First-principles data

* polar orthorhombic (Pca21) Hf0.25Zr0.75O2 with Y on 12.5% of the cation sites and compensating vacancies on 3.12% of the O sites, stress-free, one quasi-random Zr21Hf7Y4O62 cell: r2SCAN+rVV10 (remark: a more distorted form of the stress-free polar phase is lower) effective coordination number (ECN) of Y 6.5
* LaCl₃ surface with (101̄0) orientation, reaction La* + 3 Cl* + 2 Htfac(g) → La vacancy + LaCl(tfac)2(g) + 2 HCl(g) (tfac = trifluoroacetylacetonate) at a top La atom (originally bonded to 8 Cl), surface area of 1.96 nm² per cell: HSE06-D3(BJ)//r2SCAN+rVV10 (remark: r2SCAN+rVV10 missed its lab check on which materials etch) total reaction energy per atom removed 4.24 eV
* monoclinic Ga₂O₃, complex formed by calcium incorporated on the gallium sublattice and indium incorporated on the gallium sublattice, charge 0, spin 1/2, on the Ga site with 6 O at a mean 2.00 Å and the Ga site with 6 O at a mean 2.00 Å, about C1 symmetry, nucleus: O with 3 Ga at 1.86 to 1.95 Å, 2.76 Å from the atom with the most spin: PBEsol on HSE06 geometries Fermi contact hyperfine coupling a_iso of ¹⁷O -5.33 MHz, anisotropic ¹⁷O hyperfine coupling constant b (A∥ = a + 2b) -10.8 MHz, eQV_zz/h at the ¹⁷O nucleus 5.87 MHz, net unpaired spin inside the atomic Voronoi polyhedron 0.067 electrons
* hydroxylated bixbyite Y2O3(111), with 3.1 bridging OH per nm², O atom (in ClMoO2; bonded to Mo, and to Y of the surface) of reacted MoO2Cl2 (split into ClMoO2 (on O and Y) and Cl (on Y)), coverage 0.52 per nm²: PBEsol ΔSCF on r2SCAN+rVV10 geometries (remark: its lab check passed, but had no case like this; other products may be lower) O 1s BE (vs. E_vac of the adsorbate-free surface, one-point calibration to experiment) 534.23 eV, O 1s BE shift from the substrate signal 1.08 eV
* aqueous [Ge(C2O4)3]²⁻, octahedral, singlet, ligand bound by 6 carboxyl O; ligand, in any protonation state: oxalate: B3LYP-D4/C-PCM with 12 explicit outer waters d_av(Ge–O_carboxyl) 1.903 Å, number of hydrogen bonds donated to outer-sphere water molecules 0.00, hydrogen-bond number N_HB (donor: outer waters, acceptor: solute) 7
* CoSi2 (Fm-3m), fluorite-type structure, in shear on (111) along [11-2], other stresses relaxed: DFT (r2SCAN) change in volume when sheared to 1.4% strain 0.0 %, change in volume when sheared to 3.5% strain 0.0 %, change in volume when sheared to 7% strain 0.2 %, change in volume when sheared to 10.5% strain 0.4 %, change in volume when sheared to 14% strain 0.8 %, change in volume when sheared to 17.5% strain 1.2 %
* product-complex minimum on the gas-phase potential energy surface for the protolysis WOF₃I + HI → WOF₂I₂ + HF, spin multiplicity 1: PBE0-D3(BJ)//ωB97X-D3(BJ) (remark: not checked against measurements) enthalpy minus the summed enthalpies of the isolated reactants, all at 298 K -7.5 kJ mol⁻¹
* α-Ga2O3 (R-3c) with Zr on 6.25% of the Ga sites (2.6×10²¹ cm⁻³), periodic array of neutral dopants, at the undoped r2SCAN lattice, no spin-orbit coupling: DFT (r2SCAN) (remark: the same calculation in HSE06 missed its lab check) m_opt,∥c (undoped host, RBA, matched electron concentration) 0.563 m_e, optical effective mass for E ⊥ c (pure host, rigid bands, equal electron count) 0.526 m_e
* BaZrO3 (Pm-3m), cubic perovskite structure, in tension along [100], other stresses relaxed: DFT (r2SCAN) volume change at 1% tensile strain 0.6 %, volume change at 2.5% tensile strain 1.5 %
* second transition state in the aqueous cleavage of the Si-H bond of Si(OSiH3)3-H (a cluster model of silicon's native oxide) by water (helped by ethylenediamine), 3 further explicit waters, etchant at 1 mol/L, associative path; at this point: Si-H breaks and 2 H transfers: B3LYP-D4/C-PCM magnitude of the imaginary vibrational frequency 1088 cm^-1
* reaction Rh(EtCp)(chd)* → Rh(cyclo[C(CHCH3)CHCHCHCH])(chd)* + H* on Rh(111) precovered with 7.6 O per nm², 1.57 nm² cell, chd: 1,3-cyclohexadiene: r2SCAN+rVV10//rev-vdW-DF2 (remark: the same calculation in rev-vdW-DF2 missed its lab check on clean surfaces' barriers; the layer has a lower arrangement that the search missed; the barrier may be too high, as the path starts above the reactants' lowest state; counts from the reactant's rearranged layer; the top may be too high, as its layer is in a higher form than the reactant's; the search may have missed a lower arrangement of the layer; the slab's lower magnetic state isn't used; it binds differently on the clean surface) TS energy shift, covered minus clean surface, gas-referenced 0.42 eV
* BN (F4̄3m, no. 216), cleavage on the (100) plane, fracture surfaces ending in B and N layers respectively, originally 0.90 Å apart: DFT (r2SCAN) (remark: not checked against measurements) theoretical cohesive strength for rigid-block separation 187.9 GPa, critical opening δ_c at peak cohesive stress 0.55 Å
* Al/Pt(111) (single adatom, B step, triangular microfacet): transition-state theory on PBEsol (remark: the same calculation in r2SCAN+rVV10 missed its lab check on barriers; the prefactor is assumed, and may be tenfold off) exchange-mediated step-descent rate per path, 25 °C 1.7e+06 s⁻¹, exchange-mediated step-descent rate per path, 100 °C 3.3e+07 s⁻¹, exchange-mediated step-descent rate per path, 250 °C 9.8e+08 s⁻¹, exchange-mediated step-descent rate per path, 400 °C 6.4e+09 s⁻¹
* amorphous InZnO_x (In/Zn = 1/3), Zn atom (bonded to 5 O at 2.01 to 2.30 Å), melt-quench model no. 6, without defects: DFT (r2SCAN) (remark: such values missed their lab check; a learned potential made the glass) C_Q(⁶⁷Zn) -14.3 MHz, electric-field-gradient (EFG) asymmetry η 0.84
* C-type (bixbyite) In₂O₃(111) without adsorbates, surface O atom (bonded to In, and to Cl of the adsorbate; 0.8 Å above the adsorbate-free surface's top heavy atom) beside reacted ClF3 (split into ClF2 (on In and O) and F (on In)), θ = 0.56 nm⁻²: r2SCAN on r2SCAN+rVV10 geometries (remark: other products may be lower; less sure, as electrons probably drifted into a level that the hole pulls down) O Bader charge (core-hole state, incl. hole charge) -0.53 e
* the aqueous cleavage of the Ge-Si bond of GeH2(SiH3)-SiH3 (a cluster model of SiGe) by HF with H3O⁺, 3 further explicit waters, etchant at 1 mol/L, its parts already together, dissociative path: r2SCAN-D4/SMD//B3LYP-D4 (remark: this method missed its lab check; ωB97M-V's barriers for Ge and SiGe are far above those from measured etch rates) Gibbs energy of activation at 25 °C taken as the largest increase from the reactants or any preceding minimum 178.3 kJ mol⁻¹, base-10 logarithm of the per-bond Eyring rate in s⁻¹ at 25 °C and a pre-associated etchant concentration of 1 mol L⁻¹ -18.4
* FE Hf₀.₅Zr₀.₅O₂(111) (Pca2_1) between (111)-oriented platinum plates with no voltage across them, 6 cation planes thick, ordered alloy, fcc Pt strained to fit the film, abrupt single-domain model, polarization counted from cubic fluorite, with Si in place of all the outermost cations at its top interface, polarized toward the top interface: LDA on r2SCAN+rVV10 geometries (remark: not checked against measurements; an electrode reconstructed; rough, as the potential in the film isn't linear; an electrode reconstructed in the reference capacitor) change in the top electron barrier on going from the stoichiometric to the off-stoichiometric interface -0.56 eV
* a single Au adatom on Ti(0001) under 3% of biaxial tension: RPBE (remark: not checked against measurements) hopping diffusion barrier E_hop along the lowest-barrier direction 0.111 eV
* a-InGaZnO (In:Ga:Zn = 3:1:2), O atom (bonded to 3 In and 1 Zn; 3.89 Å from the defect) at interstitial H (charge -1; as H on metal; nearest metals Zn at 1.7 Å, In at 1.8 Å, In at 2.8 Å, In at 2.8 Å and Ga at 3.4 Å): DFT (r2SCAN) (remark: not checked against measurements; a learned potential made the glass; usually not the lowest form at this charge; without the cell's charged background, about 0.2 eV higher per unit of positive charge; with the core hole its sign may differ) O 1s XPS binding energy shift (initial-state approximation) referenced to the mean of all O sites in the defect-free film -0.07 eV, initial-state chemical shift of the O 1s XPS binding energy from the same atom's defect-free value 0.16 eV
* (0001)-oriented β-Si₃N₄ with 6.0 NH₂ and 6.0 NH surface species per nm², band of the N-H stretch of weakly hydrogen-bonded NH bonded to Hf and Si (one mode per cell) at the reacting site before the step N-Hf(NH2)(NMe2)2* + NH3 → N-Hf(NH2)2(NMe2)* + HNMe2 (earlier: Hf(NMe2)4 binds at N-H and loses NMe2 as HNMe2, then NH3 replaces the grafted group's NMe2 with NH2, releasing HNMe2), in-plane cell area of 1.5 nm²: r2SCAN+rVV10 (remark: not checked against measurements) IR intensity per cell from the dynamic dipole normal to the surface 2.6 km/mol
* ordered Hf₀.₅Zr₀.₅O₂ (Pc, no. 7), complex formed by aluminum incorporated on the zirconium sublattice and nitrogen incorporated on the oxygen sublattice, polar orthorhombic phase, Hf and Zr in alternate (001) planes, charge -1, spin 1/2, on the O site with 1 Hf and 2 Zr at a mean 2.11 Å, about C1 symmetry, nucleus: O with 1 Al at 2.01 Å, 1 Zr at 2.01 Å and 1 Hf at 2.12 Å, 2.64 Å from the atom with the most spin: hybrid DFT (HSE06) ¹⁷O HFC principal value A_ii (lowest in magnitude) -3.42 MHz, intermediate-magnitude principal value of the ¹⁷O hyperfine tensor -3.55 MHz, principal component of A(¹⁷O) with the largest absolute value -15.3 MHz, A_iso^core(¹⁷O) 2.96 MHz
* the gas-phase protolysis Ru(acac)2(CO)2 + CH3CH(CH3)OH → Ru(CH3CH(CH3)O)(acac)(CO)2 + Hacac, Hacac: acetylacetone (enol), acac: acetylacetonate: ωB97X-D3(BJ) ΔS_rxn at 298 K and 1 bar 18.4 J/(mol K), ZPE correction to ΔH_rxn -2.3 kJ mol⁻¹
* OH-terminated α-cristobalite SiO₂(101) bearing 4.9 single Si–OH groups per square nanometer, N atom (in C6H16HfN2O; bonded to 2 C and Hf; N-C 1.44 to 1.45 Å, N-Hf 2.16 Å) of the adsorbed product of the step O-Hf(NEtMe)3* + O → O-HfO(NEtMe)2* + NEtMe (earlier: Hf(NEtMe)4 binds at O-H and loses NEtMe as HNEtMe), θ = 0.61 nm⁻²: HSE06 ΔSCF on r2SCAN+rVV10 geometries (remark: not checked against measurements; the product may have lower forms; less sure, as electrons probably drifted into a level that the hole pulls down; about the mean of a spin-split line) N 1s binding energy shift vs. N bound to 2 C and Hf in gaseous TEMAH 0.87 eV
* otherwise clean GaP(110), reaction Ga(C2H5)2* → GaC2H5* + H* + C2H4(g) (β-hydride elimination; the group's β H atom goes to a surface Ga atom that is three or more bonds from its site) at two bonded surface atoms (Ga-H and P-Ga(C2H5)2), 1.25 nm² cell: rev-vdW-DF2//r2SCAN+rVV10 (remark: not checked against measurements) activation energy 1.18 eV, E(TS) − E(adsorbed products) 0.48 eV, overall energy barrier including desorption (largest rise from any state to a subsequent one) 1.27 eV